Simulation summary

At the r2SCAN level, the (20-21) facet of calcium metavanadate (CaV2O6) (P-3) shows a surface energy of 0.35 J/m2.